Computed values

According to a mean-field microkinetic model on optB88-vdW//rev-vdW-DF2 (worse than guessing on published processes), thermal ALD of HfSi on Si-terminated HfSi(210) (axes b < c < a) from Hf(CH3O)(MeCp)2(CH3), then Si2H6 (doses: 10 Pa for 2 s then 100 Pa for 10 s, with 5 s purges) (remark: this model missed its lab check; the model has no sink for the precursor's carbon, so any that stays limits growth; no growth of HfSi, with solid C favoured; that may be false, as this functional puts deposition too far uphill) has a net per-cycle Hf growth at 100 °C of 0.00 atoms/nm² and a net per-cycle Si growth at 100 °C of 0.00 atoms/nm².